Computed values

1. reaction HfCp2* → Hf(cyclo[CCHCHCHCH])(Cp)* + H* on Hf/N-terminated HfN(100): RPBE//rev-vdW-DF2 activation barrier relative to the adsorbed reactant 1.01 eV
2. wurtzite ZnO [P63mc], Ag on Zn's site next to S on O's site, in its lowest form at each charge: DFT-r2SCAN (remark: not checked against measurements) lowest eigenvalue of the elastic dipole tensor in charge state -1, with the Fermi level at the VBM (positive for lattice expansion) 13.8 eV, intermediate principal value of the elastic dipole tensor (positive = expansive) for charge state -1, Fermi level at the VBM 15.1 eV, largest principal value of the elastic dipole tensor in charge state -1 with the Fermi level at the VBM (positive for lattice expansion) 15.7 eV
3. amorphous In-Zn mixed oxide with a molar In-to-Zn ratio of 1:2, O atom (bonded to 2 In and 2 Zn; 2.88 Å from the defect) at interstitial H (charge -1; as H on metal; nearest metals Zn at 1.8 Å, In at 2.0 Å, Zn at 2.8 Å, Zn at 3.0 Å and In at 3.0 Å): DFT-r2SCAN (remark: not checked against measurements; a learned potential made the glass; usually not the lowest form at this charge; without the cell's charged background, about 0.2 eV higher per unit of positive charge; with the core hole its sign may differ) initial-state O 1s binding energy relative to the average for oxygen in the defect-free film 0.00 eV, initial-state ΔBE(O 1s) vs. the same atom without the defect -0.22 eV
4. β-gallium oxide, Li-Li pair (Li_Ga–Li_Ga), charge -1, spin 1/2, on the Ga site with 4 O at a mean 1.84 Å and the Ga site with 4 O at a mean 1.84 Å, about C2 symmetry, nucleus: Ga with 4 O at 1.83 to 1.86 Å, 1.84 Å from the atom with the most spin, mean of 2 alike: PBEsol on HSE06 geometries (remark: the isotropic part lacks core polarization) ⁶⁹Ga isotropic hyperfine coupling -59.7 MHz, axial hyperfine coupling constant b of ⁶⁹Ga (with A∥ = a + 2b) 1.46 MHz
5. ZrO2:(Y,Cl) in the polar Pca2₁ phase, 6.25% cation-site Y and 3.12% anion-site Cl, unstressed, one Zr30Y2O62Cl2 SQS, uniform polarization inversion, SA-type oxygen displacement across the cation planes, Pbcm structure on the path: HSE06 on r²SCAN+rVV10 geometries (remark: not checked against measurements) energy barrier to polarisation reversal, ΔE_b 134.1 meV per formula unit
6. the reaction AlCpCl2* → AlCpCl* + Cl* on Al/Ru-terminated RuAl(110): optB88-vdW//rev-vdW-DF2 (remark: this method puts whole depositions too far uphill; an adsorbate's ring lies on the surface, and has nearly left its metal) reaction energy with each species adsorbed separately 0.36 eV
7. fifth transition state in the aqueous cleavage of the Si-Ge bond of SiF3-Ge(SiH3)3 (a cluster model of SiGe) by OH⁻, 3 further explicit waters, etchant at 1 mol/L, associative path; at this point: H transfer: ωB97M-V/SMD//B3LYP-D4 IAO charge on the central Si atom 2.00 e, IAO-derived partial atomic charge on the Ge being displaced -0.46 e
8. In-Ga-Zn oxide (amorphous, 4:1:1 metal atomic ratio), O atom (bonded to 3 In and 1 Zn; 3.75 Å from the defect) at two interstitial H from a split H2 (charge 0; as one H on metal and a hydroxyl; the metals nearest to either H are In at 1.8 Å, In at 2.6 Å, In at 2.6 Å, In at 2.6 Å and In at 2.7 Å): DFT-r2SCAN (remark: such values missed their lab check; a learned potential made the glass) C_Q (e²qQ/h) of ¹⁷O 1.76 MHz, quadrupolar asymmetry 0.22
9. Si32P4O74 supercell representing PSG with Si/P = 8, reaction Si-O + CH3OH → Si-OCH3 + H-O of one molecule with one Si-O bond, breaking one 1.63 Å bond picked so that both TS and product lie low in energy, where the target Si has 4 bonds to O and the outgoing O has 2 to Si meeting at 126°: transition-state theory on r²SCAN+rVV10 (remark: not checked against measurements; the glass is a bond-switching model; no tunnelling or back reaction) log10 prefactor (s⁻¹, incl. ZPE term, 900 °C) 11.9
10. elementary step HCOOH* ⟶ CHOH* + O* on a Ru(10-15) surface precovered with 2,4-dimethylpentadienyl (C7H11) at 1.2 nm⁻², 1.69 nm² cell, dmpd: 2,4-dimethylpentadienyl: harmonic transition-state theory on optB88-vdW//rev-vdW-DF2 (remark: the same calculation in rev-vdW-DF2 missed its lab check on clean surfaces' barriers) log10(k_f/s⁻¹) at 200 °C 4.8, log10(k_f/s⁻¹) at 300 °C 6.2, log10(k_f/s⁻¹) at 400 °C 7.3, log10(k_rev/s⁻¹) at 300 °C, per site at unit coverages -0.2
11. ZB gallium arsenide, Co at an interstitial site (Co_i), charge +1, spin 1, about Td symmetry, nucleus: As with 4 Ga at 2.47 to 2.49 Å and 1 Co at 2.83 Å, 2.83 Å from the atom with the most spin, mean of 6 alike: r²SCAN on HSE06 geometries ⁷⁵As nuclear quadrupole coupling constant 34.2 MHz, spin density integrated over the atom's Voronoi cell 0.005 electrons
12. in-diffusion of N at ferromagnetic Ni(111), weakest-bound of 2 N adatoms per supercell (4.2 atoms/nm²), from its preferred subsurface site in the top 2.15 Å to its preferred site 2.15 to 4.3 Å below the surface, others still adsorbed: RPBE on rescaled rev-vdW-DF2 geometries (remark: not checked against measurements; not the effective barrier, as the route passes a lower minimum that would trap the atom) saddle-point energy relative to the initial site, ZPE not included 1.78 eV
13. the aqueous cleavage of the Si-N bond of Si(NH2)3-NH2 (a cluster model of silicon nitride) by acid hydrolysis with H3O⁺, 4 further explicit waters, etchant at 1 mol/L, associative path: ωB97M-V/C-PCM//B3LYP-D4 (remark: this method missed its lab check) free energy of the pre-reaction complex with respect to the isolated reactants at 25 °C -34.1 kJ mol⁻¹, free energy of the Si–O bond-forming transition state TS1 relative to the isolated reactants at 25 °C -10.0 kJ mol⁻¹, ΔG of the second intermediate vs. separated reactants (adduct, 25 °C) -14.6 kJ mol⁻¹, ΔG(INT3, adduct) vs. separated reactants at 25 °C -96.1 kJ mol⁻¹, ΔG(separated reactants → adduct Int4) at 25 °C -95.4 kJ mol⁻¹, ΔG‡ of TS4 (Si–N bond scission) measured from the separated reactants at 25 °C -59.7 kJ mol⁻¹
14. interstitial H in the near-interface region of the SiO2/GaN(1-100) system, 3.3 Å into the amorphous SiO2 from interface 1, bonded to 1 O at charge +1, bonded to 1 Si at charge -1, Fermi level at the VBM of GaN, against H2 molecules: DFT-HSE06 (remark: one site in one model; its depth differs with its charge; not checked against measurements) formation energy of the +1 charge state -2.45 eV
15. In-Ga-Zn oxide (amorphous, 1:3:2 metal atomic ratio), Zn atom (bonded to 4 O; 3.52 Å from the defect) at an O vacancy holding one H (charge +1; as H on metal; the missing O was bonded to 2 In and 1 Ga; nearest metals In at 1.9 Å, In at 2.1 Å, Ga at 2.8 Å, Zn at 3.3 Å and Ga at 3.4 Å): DFT-r2SCAN (remark: such values missed their lab check; a learned potential made the glass) C_Q(⁶⁷Zn) 23.7 MHz, quadrupolar asymmetry 0.29
16. InN [P63mc], wurtzite structure, in tension along [10-10], other stresses relaxed: DFT-r2SCAN ε_trans along [-12-10] at ε_axial = +15% -3.3 %, ε_trans along [-12-10] at ε_axial = +16.2% -3.1 %, ε_trans along [-12-10] at ε_axial = +16.9% -3.0 %, ε_trans along [-12-10] at ε_axial = +17.2% -2.6 %
17. pristine GaN(10-10), ordered monolayer of the carboxylic acid C3H6O2 (R-COOH → RCOO* + H*, R = ethyl, H* on a surface anion): r²SCAN+rVV10 on rev-vdW-DF2 geometries (remark: not checked against measurements; a small difference, which magnifies errors) differential reaction energy per molecule from 2.43 to 3.04 molecules/nm² (negative = favorable) -3.8 eV, differential reaction energy per molecule from 3.04 to 4.06 molecules/nm² (negative = favorable) -2.4 eV
18. aluminum nitride [P6_3mc], N-site H at an a+c mixed threading dislocation (TMD), b = 1/3⟨11-23⟩, line direction [0001], slip plane (1-100), lowest-energy core found, one defect every 10.0 Å along the line: HSE06 on r²SCAN geometries (remark: not checked against measurements) most stable charge state at the dislocation core with the Fermi level at mid-gap 2 e, equilibrium charge state q in the bulk for E_F = E_VBM + E_g/2 2 e, Fermi level above the bulk VBM at which the defect at the core changes between charge states +2 and 0 3.02 eV, Fermi level above the bulk VBM at which the defect at the core changes between charge states 0 and -2 3.63 eV, bulk defect level (+2/0) above E_v 3.15 eV, bulk defect level (0/-1) above E_v 4.75 eV
19. β-Si3N4 [P63/m], Ag on Si's site, charge -1, spin 1, about Cs symmetry, nucleus: N with 2 Si at 1.67 to 1.68 Å and 1 Ag at 2.08 Å, 2.08 Å from the atom with the most spin: r²SCAN on HSE06 geometries spin density integrated over the atom's Voronoi cell 0.367 electrons
20. silicon-I, C-Au pair (C_i–Au_Si), overall spin moment 2 μB when the defect charge is +1, 1 μB when it is 0: DD-r²SCAN (remark: the same atoms are lower as another defect; the spin is unsure) (0/+) charge transition level above the VBM 0.14 eV, (0/+) charge transition level below the CBM 1.01 eV
21. the aqueous cleavage of the Ge-Ge bond of GeH2(GeH3)-GeH3 (a cluster model of germanium) by HF, 6 further explicit waters, etchant at 1 mol/L, direct path with no adduct: PBE0-D3(BJ)/SMD//B3LYP-D4 (remark: this method missed its lab check; the change with temperature is unreliable; ωB97M-V's barriers for Ge and SiGe are far above those from measured etch rates) per-bond log10 TST rate (rate in s⁻¹) for 1 M etchant at T = 80 °C -12.6
22. the gas-phase ion-pair formation e⁻ + GeMe3(OSiH3) → GeMe2(OSiH3)⁺ + CH3⁻ + e⁻: CCSD(T)//ωB97X-D3(BJ) (remark: not checked against measurements) 0 K thermochemical limit for the reaction 9.92 eV
23. α-cristobalite SiO2(101) surface with 2.4 OSi(CH3)3 and 2.4 OH groups per nm², C atom (in C2H2; bonded to H and C, and to Si of the surface) of reacted C2H2 (turned into C3H5 (with CH3 from the slab, on Si)), coverage = 0.61/nm2: r²SCAN ΔSCF on r²SCAN+rVV10 geometries (remark: its lab check passed, but had no case like this; one of several forms of this termination; other products may be lower) binding energy E_b of the carbon 1s level with respect to the vacuum level of the surface without adsorbates (calibrated to one measured line) 288.36 eV
24. SiH3SiH2 adsorbed on Ru/Si-terminated CsCl-type RuSi(110) precovered with 2.1 tmm per nm², 0.97 nm² cell, tmm: trimethylenemethane: RPBE//rev-vdW-DF2 (remark: the same calculation in rev-vdW-DF2 missed its lab check on clean surfaces; a bond is so stretched that an adsorbate may be little more than its pieces) formation energy ΔE_f with respect to gaseous SiH4 and H2 -1.21 eV
25. [Au(C5H7O2)(OH)]⁻(aq), linear, singlet, ligand bound by 1 C; ligand, in any protonation state: acetylacetonate: ωB97M-V/SMD//B3LYP-D4 with no outer waters Au–ligand Wiberg bond order (C donor) 0.40, Au–OH Wiberg bond index 0.38
26. α-Al2O3 [R-3c], interstitial Rh, charge 0, spin 1/2, about C1 symmetry, nucleus: Al with 6 O at 1.85 to 1.97 Å, 3.99 Å from the atom with the most spin: DFT-HSE06 (remark: the isotropic part lacks core polarization) aluminum-27 A-tensor principal value closest to zero 13.8 MHz, intermediate-magnitude principal component of A(²⁷Al) 14.0 MHz, largest-magnitude principal component of A(²⁷Al) 17.9 MHz
27. Na2Si2O5 glass, one Ar atom, at one cell's bottleneck, in a ring of 4 Na, 3 Si and 7 O atoms, centred 0.98 Å from the nearest atom of the undisturbed glass, closest contact Ar to O 2.71 Å: r²SCAN on r²SCAN+rVV10 geometries (remark: not checked against measurements; a learned potential made the glass; bonds of the glass change) E_a for permeation (highest transition state on the easiest route through the glass vs. the free gas) 1.85 eV, diffusion energy barrier ΔE_diff (top of the easiest pathway through the glass, with the lowest-energy site as zero) 1.59 eV
28. ferroelectric Pca2_1 Hf0.5Zr0.5O2(001) film sandwiched between W(110) electrodes under short-circuit conditions, 8 cation planes thick, ordered alloy, bcc W strained to fit the film, abrupt single-domain model, polarization counted from cubic fluorite, with Ti in place of all the outermost cations at its top interface, polarized away from the top interface: PBEsol on r²SCAN+rVV10 geometries (remark: not checked against measurements) change in electron barrier height at the top interface relative to the stoichiometric interface 0.25 eV
29. monoclinic zirconia, N-Hf pair (N_O–Hf_Zr), charge 0, spin 1/2, on the O site with 3 Zr at a mean 2.09 Å, about C1 symmetry, nucleus: O with 1 Hf at 2.04 Å and 2 Zr at 2.08 to 2.16 Å, 2.82 Å from the atom with the most spin: DFT-HSE06 (remark: this charge is never the stable one) integrated p spin density inside the atomic PAW sphere 0.024 electrons
30. adsorbate-free Co (0001) facet, C atom (bonded to H and 2 N; C-N 1.32 to 1.34 Å) of intact adsorbed 1,2,4-triazole, coverage = 1.19/nm2: r²SCAN ΔSCF on r²SCAN+rVV10 geometries (remark: its lab check passed, but had no case like this; a charge-transfer final state, so the main line may lie higher) C 1s core-level binding energy relative to E_F (calibrated against one experimental peak) 286.35 eV
31. HfZrO4 [Pc], Rh on Hf's site, net spin 1 μB at charge -4 and 0 μB at charge -5, in a metastable form at charge -5: DFT-r2SCAN (remark: it has rearranged away from the named sites; one charge is never the lowest (negative U); this method missed its lab check) (5-/4-) charge transition level above the VBM 4.21 eV, (5-/4-) charge transition level below the CBM 0.25 eV
32. amorphous Ga-Zn mixed oxide with a molar Ga-to-Zn ratio of 1:1, O atom (bonded to 1 Ga and 3 Zn; 2.87 Å from the defect) at an O vacancy holding one H (charge +1; as H on metal; the missing O was bonded to 2 Ga and 1 Zn; nearest metals Ga at 1.8 Å, Zn at 2.1 Å, Ga at 2.8 Å, Zn at 2.9 Å and Ga at 3.2 Å): DFT-r2SCAN (remark: not checked against measurements; a learned potential made the glass; without the cell's charged background, about 0.2 eV higher per unit of positive charge; with the core hole its sign may differ) initial-state O 1s binding energy relative to the average for oxygen in the defect-free film -0.29 eV, initial-state ΔBE(O 1s) vs. the same atom without the defect -0.01 eV